{"compound": "wurtzite aluminium nitride", "space_group": "P6_3mc", "system": "vanadium on the aluminum site, charge -1, spin 3/2, about C1 symmetry, nucleus: Al with 4 N at 1.84 to 1.90 Å, 3.13 Å from the atom with the most spin", "method": "DD-PBE0 on HSE06 geometries", "remark": "the isotropic part lacks core polarization", "isotropic ²⁷Al hyperfine coupling a [MHz]": 6.95, "axial ²⁷Al hyperfine coupling b (A∥ = a + 2b) [MHz]": 0.68}
{"compound": "alpha-Al2O3", "space_group": "R-3c", "system": "Ga on Al's site next to a vacancy of O, charge -1, spin 1/2, about C1 symmetry, nucleus: Al with 5 O at 1.79 to 2.09 Å, 2.51 Å from the atom with the most spin", "method": "DFT-HSE06", "remark": "the isotropic part lacks core polarization", "isotropic ²⁷Al hyperfine coupling a [MHz]": 292, "axial ²⁷Al hyperfine coupling b (A∥ = a + 2b) [MHz]": 15.3}